AlCl₃ adsorbed on an Al/Ni-terminated NiAl(110) slab already carrying 1.2 iPr-amd per nm² (1.64 nm² cell, iPr-amd: N,N'-diisopropylacetamidinate) was studied in rev-vdW-DF2, where its shortest Al–Ni bond length between adsorbate and surface equals 2.34 Å, its minimum Al-Al bond length between adsorbate and surface equals 3.04 Å, its shortest Cl–Al bond length between adsorbate and surface equals 2.60 Å and its longest intra-adsorbate Al-Cl bond length equals 2.27 Å.